DFT results

Compound & Case & Theory & Remark & Result \\
\hline
V_O with added N near the a-SiO$_2$/a-InGaZnO$_4$ interface & 3.3 Å from interface 1 on the amorphous InGaZnO$_4$ side & TASK & one site in one model; a metastable level in HSE06; the glass itself may hold the carrier; the passivant doesn't stay bonded at the defect; includes a wider rearrangement of the stack; an unsure charge correction; its depth differs with its charge; the same calculation in HSE06 missed its lab check & (+4/+3) charge transition level above the a-InGaZnO$_4$ VBM 1.76 eV \\
O vacancy decorated with NH near the interface of amorphous Al$_2$O$_3$ on amorphous InGaZnO$_4$ & 0.7 Å from interface 2 on the amorphous InGaZnO$_4$ side & r2SCAN & one site in one model; the glass itself may hold the carrier; the passivant doesn't stay bonded at the defect; includes a wider rearrangement of the stack; the same calculation in HSE06 missed its lab check & (+2/0) charge transition level above the a-InGaZnO$_4$ VBM 0.46 eV \\